Task: estimate the r2SCAN on r2SCAN+rVV10 geometries result for the adsorbed product of the step O-Hf(NEtMe)3* + O → O-HfO(NEtMe)2* + NEtMe (earlier: Hf(NEtMe)4 binds at O-H and loses NEtMe as HNEtMe) on α-cristobalite SiO2(101) with 4.9 single silanols per nm² (coverage 0.61 per nm²) (remark: the product may have lower forms).
Answer: shift of the vacuum level by the adsorbate (relative to the adsorbate-free surface) -0.89 eV

Q: What does r2SCAN on r2SCAN+rVV10 geometries give for intact adsorbed HNEt2 on hydroxyl-covered monoclinic HfO2(-111) with OH densities of 2.3 nm⁻² (terminal) and 2.3 nm⁻² (bridging) (surface coverage 0.76 nm⁻²)?
A: The shift of the vacuum level by the adsorbate (relative to the adsorbate-free surface) is -0.53 eV.

Q: What does r2SCAN on r2SCAN+rVV10 geometries give for reacted HfCl4 (split into Cl3Hf (on F) and Cl (on Al)) on fluorinated α-Al2O3(1-102) with 8.2 terminal and 8.2 bridging F per nm² (surface coverage 0.82 nm⁻²) (remark: the surface is metastable, as it has a lower form; other products may be lower)?
A: The shift of the vacuum level by the adsorbate (relative to the adsorbate-free surface) is -1.69 eV.

Task: estimate the r2SCAN on r2SCAN+rVV10 geometries result for intact adsorbed EtSH on p(2×2) asymmetric-dimer phase of clean Si0.5Ge0.5(100) (surface coverage 0.82 nm⁻²) (remark: one random arrangement of the alloy).
Answer: shift of the vacuum level by the adsorbate (relative to the adsorbate-free surface) -0.68 eV

Q: What does r2SCAN on r2SCAN+rVV10 geometries give for intact adsorbed AlCl3 on clean anatase-TiO2(101) slab (surface coverage 0.86 nm⁻²)?
A: The shift of the vacuum level by the adsorbate (relative to the adsorbate-free surface) is 0.73 eV.

Task: estimate the r2SCAN on r2SCAN+rVV10 geometries result for reacted SiMeCl3 (split into CH3Cl2Si (on O and Zr) and Cl (on Zr)) on clean m-ZrO2(-111) (surface coverage 0.75 nm⁻²) (remark: other products may be lower).
Answer: shift of the vacuum level by the adsorbate (relative to the adsorbate-free surface) -0.22 eV

Task: estimate the r2SCAN on r2SCAN+rVV10 geometries result for intact adsorbed iPrOH on pristine Cu2O(111) (surface coverage 0.81 nm⁻²) (remark: another termination may be more stable; the surface is metastable, as it has a lower form; includes a rearrangement of the slab).
Answer: shift of the vacuum level by the adsorbate (relative to the adsorbate-free surface) -0.95 eV

Q: What does r2SCAN on r2SCAN+rVV10 geometries give for reacted F2 (split into F (on Si) and HF (with H from the slab, with no bond to the surface)) on H-terminated 4H-SiC(0001) (one H per surface Si) (surface coverage 1.02 nm⁻²) (remark: other products may be lower)?
A: The shift of the vacuum level by the adsorbate (relative to the adsorbate-free surface) is 0.73 eV.

Q: What does r2SCAN on r2SCAN+rVV10 geometries give for reacted HCl (split into Cl (on Ga) and H (on O)) on clean β-Ga2O3(010) slab (surface coverage 0.73 nm⁻²) (remark: the surface is metastable, as it has a lower form; other products may be lower)?
A: The shift of the vacuum level by the adsorbate (relative to the adsorbate-free surface) is 0.18 eV.

Q: What does r2SCAN on r2SCAN+rVV10 geometries give for intact adsorbed GaEt3 on clean Ge(100)-p(2×2) with buckled dimers (surface coverage 0.78 nm⁻²) (remark: at best metastable, as a reacted form is lower)?
A: The shift of the vacuum level by the adsorbate (relative to the adsorbate-free surface) is -0.11 eV.